triclinic In7GaPAs7 in P1, neutral In vacancy (V_In) (site 3 of 7), 32-atom cell, μ_i = μ_i(pure element) by LDA (remark: doubtful: it includes the strain energy of another functional's geometry) -> energy of formation 3.40 eV
monoclinic Hg3Zn2Se5 in Cm, neutral Hg vacancy (V_Hg) (site 1 of 3), 30-atom cell, μ_i = μ_i(pure element) by MS0 (remark: doubtful: it includes the strain energy of another functional's geometry) -> energy of formation 1.90 eV
cubic Rh3Pt in Pm-3m, neutral Rh vacancy (V_Rh), platinum-rich, 32 atoms/cell by r²SCAN+SOC -> energy of formation 1.40 eV
SrAu2AgZn2 in P-3m1, neutral Sr vacancy, 36-atom cell, from the pure elements by HSE06 (remark: doubtful: it includes the strain energy of another functional's geometry) -> energy of formation 3.22 eV
Ga7As4Sb3 in Cm, neutral Ga vacancy (site 3 of 7), 28-atom cell, from the pure elements by LDA (remark: doubtful: it includes the strain energy of another functional's geometry) -> energy of formation 2.82 eV
ZrAuGe2 in P4/mmm, neutral Zr vacancy, 32-atom cell, from the pure elements by MACE-MPA-0 (machine-learned potential) -> energy of formation 2.18 eV
Nb3Mo4 in R3m, neutral Nb vacancy (site 3 of 3), 28-atom cell, Mo-rich by HSE06 (remark: doubtful: it includes the strain energy of another functional's geometry) -> energy of formation 4.40 eV
orthorhombic Sr2Zn4Ga3Ge in C222, neutral Ga vacancy (V_Ga) (4-fold site), 30-atom cell, μ_i = μ_i(pure element) by HSE06 (remark: doubtful: it includes the strain energy of another functional's geometry) -> energy of formation 0.51 eV